Calculated properties

- LaScTiRuO6 (R3): OFR2 (remark: doubtful: it includes the strain energy of another functional's geometry) E_mix (ref. LaScTi2O6 and LaScRu2O6, both R3) -115.8 meV/atom